| crystal | system | theory | remark | energy relative to the polar phase [meV per 4-atom cell] |
|---|---|---|---|---|
| SnS-structured monolayer SnSiSSe with Si and S uppermost and Sn and Se lowermost | in a form with no polar shift, on its own relaxed lattice | LDA | not checked against measurements; the gap closes away from the polar form, so it's sensitive to the k-mesh | 242.42 |
| an SnS-type monolayer of SnGeSSe (Ge and Se above, Sn and S below) | in a form with the polar displacement along the diagonal, on its own relaxed lattice | PBEsol | not checked against measurements | 4.30 |
| 2D SiSe (monolayer, SnS prototype) | in a form with no polar shift, on the polar form's lattice | HSE06 on r2SCAN+rVV10 geometries | not checked against measurements | 1144.61 |
| an SnS-type monolayer of PbGeSSe (Ge and Se above, Pb and S below) | in a form with the polar displacement turned along the zigzag axis, on the polar form's lattice | PBEsol | not checked against measurements | 17.19 |
| 2D SiTe (monolayer, SnS prototype) | in a form with no polar shift, on the polar form's lattice | PBEsol | not checked against measurements; the gap closes away from the polar form, so it's sensitive to the k-mesh; the gap closes, so it's sensitive to the k-mesh | 33.79 |
| an SnS-type monolayer of SiGeTe2 (Si and Te above, Ge and Te below) | in a form with the polar displacement turned along the zigzag axis, on the polar form's lattice | r²SCAN | not checked against measurements; the gap closes away from the polar form, so it's sensitive to the k-mesh; the gap closes, so it's sensitive to the k-mesh | 166.54 |